Within G0W0 from r2SCAN + r2SCAN relaxation energies, S(As) in cubic BAs in F-43m (remark: not converged with the cell's size; not checked against measurements) is found to have a donor level (1+/0) above E_v of 1.80 eV.
An Al atom (in CH3Al; bonded to C, and to 3 O of the surface) of reacted AlMe3 (split into CH3Al (on O) and 2 × CH3 (on Al)) on bare, unpassivated (0001) surface of the α polymorph of Al2O3 (surface coverage 0.73 nm⁻²) was studied in HSE06 ΔSCF on r2SCAN+rVV10 geometries (remark: its lab check passed, but had no case like this; its calibration, in a metal, may not carry over; other products may be lower), where its E_B(Al 2p3/2) (adsorbate-free surface E_vac = 0, calibrated to one experimental line) equals 78.80 eV.